Computed values

1. BiInTeS₂ [No. 6]: r²SCAN+D3(BJ) (remark: doubtful) average electron effective mass 0.30 m_e